{"compound": "SrV3O7", "space_group": "Pmmn", "method": "GGA-PBEsol", "largest spin moment on one atom [μB]": 0.736}
{"compound": "Cu1 Na1 P1 Rb1", "space_group": "P2₁/m", "system": "neutral P vacancy, supercell of 32 atoms", "method": "r²SCAN", "remark": "doubtful: the result may have an error that comes from the set-up or the analysis", "largest spin moment on one atom [μB]": 0.032}
{"compound": "Mo3 S6 Se2 V1", "space_group": "P3m1", "method": "HISS", "largest spin moment on one atom [μB]": 1.191}
{"compound": "Fe2 K6 O5", "space_group": "Cm", "method": "r2SCAN+rVV10", "largest spin moment on one atom [μB]": 3.292}
{"compound": "Br6 Mg2 V1", "space_group": "C2/m", "system": "sheet, thickness 1 layer", "method": "rev-vdW-DF2", "largest spin moment on one atom [μB]": 2.618}
{"compound": "Co1 F3 Rb1", "space_group": "P4/mmm", "method": "r²SCAN", "largest spin moment on one atom [μB]": 2.734, "measured": "Co1 F3 Rb1 (phase not stated): ordered moment 3 μB (for Co, 4.2 K)"}
{"compound": "O6 Ta2 V1", "space_group": "C2/m", "method": "r2SCAN+D3(BJ)", "largest spin moment on one atom [μB]": 2.359}
{"compound": "gamma-GaSe", "space_group": "R3m", "system": "Re substituting for Se (site 2 of 2), 1 in 14", "method": "LDA", "remark": "doubtful: differences from other cells or methods may come from unequal k-meshes, smearings or other settings", "largest spin moment on one atom [μB]": 2.044}
{"compound": "Ag1 F6 Fe1 K1", "space_group": "C2", "method": "LDA", "largest spin moment on one atom [μB]": 4.151}
{"compound": "BaCuCrTe3", "space_group": "P21/m", "method": "GGA-PBEsol", "largest spin moment on one atom [μB]": 3.066}
{"compound": "Fe1 Ni1 O6 Sr2", "space_group": "Fm-3m", "system": "neutral O vacancy, supercell of 40 atoms", "method": "HSE", "largest spin moment on one atom [μB]": 3.333}
{"compound": "Cs2 Er1 F6 Na1", "space_group": "I4/mmm", "method": "GGA-PBEsol", "remark": "not the ground state", "largest spin moment on one atom [μB]": 2.886}
{"compound": "Ni5 O8", "space_group": "C2/m", "method": "HSE12s", "remark": "not the ground state", "largest spin moment on one atom [μB]": 1.720}
{"compound": "Co1 Rh1 Ti4", "space_group": "P4/mmm", "method": "GGA-PBEsol", "remark": "doubtful", "largest spin moment on one atom [μB]": 0.174}
{"compound": "(010) Ga2 O7 V2 surface", "space_group": "C2/m", "system": "12.8 Å thick layer", "method": "GGA-PBEsol", "largest spin moment on one atom [μB]": 0.770}
{"compound": "CsTmS2", "space_group": "R-3m", "method": "r²SCAN", "largest spin moment on one atom [μB]": 1.842}